Simulation summary

* LiBiO3 in R-3c, (11-20) surface, 5.4 Å film: LDA ionization energy 7.06 eV
* BiSbSeTe2 in C2/m, sheet, 1 layer: r2SCAN+rVV10 ionization energy 5.29 eV